DFT results

formula & symmetry & theory & result \\
\hline
KCu₉Si₄ & I4/mcm, no. 140 & r2SCAN meta-GGA & mean atomic volume 13.5 Å^3/atom \\
CuBe2GaTe4 & I-42m & HSE06 hybrid DFT & calculated band gap Eg 1.61 eV \\